crystal & case & functional & remark & result \\
\hline
aqueous cleavage of the Si-Ge bond of Si(OH)-Ge at a corner of a ten-atom cage cut from silicon and capped with H, as on a (111) face, with Si elsewhere (a cluster model of SiGe) by HF2⁻ & 3 additional explicit water molecules, 1 M etchant, associative mechanism & r2SCAN-D4/SMD//B3LYP-D4 & this method missed its lab check; rough, as its top isn't a saddle; ωB97M-V's barriers for Ge and SiGe are far above those from measured etch rates & activation free energy at 25 °C (largest rise from the reactants or any earlier minimum) 51.2 kJ/mol; log10 of the pseudo-first-order Eyring rate constant per bond in s⁻¹ at 25 °C and 1 mol/L etchant 3.8 \\
the aqueous cleavage of the Hf-O bond of Hf(OH)3-OZr(OH)3 (a cluster model of doped or mixed HfO2) by HF with H3O⁺ & 3 further explicit waters, etchant at 1 mol/L, its parts already together, an alternative to the lowest path found, a path on which the metal first binds the new group & LC-ωPBE-D3(BJ)/SMD//B3LYP-D4 & this method missed its lab check; the metal has fewer neighbors than in many solids, so may react far more easily than its film; the metal may hold too few waters; ωB97M-V's barriers on metals are below measured ones; forms with a further bridge, which can be much lower, were left out & activation free energy at 25 °C (largest rise from the reactants or any earlier minimum) 59.7 kJ/mol \\
aqueous cleavage of the Si-Si bond of SiH(OSiH3)2-SiH3 (a cluster model of silicon's native oxide) by OH⁻ with N(CH3)4⁺ & microsolvated by 3 additional H2O, c(preassociated etchant) = 1 mol/L, associative path & ωB97M-V/SMD//B3LYP-D4 & this method missed its lab check & activation free energy at 25 °C (largest rise from the reactants or any earlier minimum) 28.9 kJ/mol; log10 of the Eyring rate constant per bond (s⁻¹) at 25 °C and 1 M preassociated etchant 7.7 \\
acidic Si-O hydrolysis of Si(OH)$_3$-OAl(OH)$_2$(H$_2$O) (Al silicate cluster) with H$_3$O⁺(aq) & 3 additional explicit water molecules, 1 M etchant, associative mechanism & ωB97M-V/C-PCM//B3LYP-D4 & this method missed its lab check; the metal has fewer neighbors than in many solids, so may react far more easily than its film; the metal may hold too few waters; forms with a further bridge, which can be much lower, were left out & activation free energy at 25 °C (largest rise from the reactants or any earlier minimum) 81.3 kJ/mol; log10 of the pseudo-first-order Eyring rate constant per bond in s⁻¹ at 25 °C and 1 mol/L etchant -1.5 \\